Computed values

Formula & Symmetry & Method & Result \\
\hline
RuAl2 & Fddd & r2SCAN meta-GGA & longest center-to-vertex distance in the Ru coordination polyhedron 2.720 Å \\
KSbF6 & Fm-3m & DFT (PBEsol) & mean electronic dielectric constant ε$_{∞}$ 1.663; orientationally averaged refractive index in the long-wavelength limit 1.290; optical birefringence (extraordinary minus ordinary) 0.000 \\